First-principles data

Within r2SCAN, a substitutional Ta impurity at the Al site (TaAl) in ordered Ga0.125Al0.875N (Cm) (ordered alloy, Wyckoff position 4b, coordinated by 4 N at an average distance of 1.89 Å) (remark: this charge state isn't settled) is found to have a Q_Bader(Ta), q = -1 of 1.43 e.
A substitutional Ta impurity at the Hf site (TaHf) in ordered Hf0.5Zr0.5O2 (P-1) (alloy with an ordered atomic arrangement) was studied in r2SCAN, where its Q_Bader(Ta), q = +1 equals 3.04 e, its Q_Bader(Ta), q = 0 equals 2.69 e and its Q_Bader(Ta), q = -1 equals 2.38 e.